First-principles data

rhombohedral ScSbSe$_{3}$ (No. 160) by HSE06 with spin-orbit coupling => theoretical band-gap energy 0.99 eV